Computed values

Within r²SCAN+rVV10, an unsupported 6-cation-layer Hf0.5Zr0.5O2 (001) slab cleaved from the monoclinic P21/c phase (Hf and Zr in alternate planes, 2×1 cell, bare, doped with 2 Lu for Hf and 1 O vacancy per 53 Å² cell, dopants in the second cation layer at the face with the lower vacuum level before doping) (remark: not checked against measurements) is found to have an average ECN of Lu of 5.8, a mean distance from Lu to its bonded neighbours of 2.183 angstrom, an average Bader charge on the lutetium atoms of 2.10 e, a minimum Lu–Lu separation of 3.51 angstrom, a nearest oxygen vacancy–lutetium distance of 2.08 angstrom and an average bond vector change in regions remote from the dopants of 0.06 angstrom.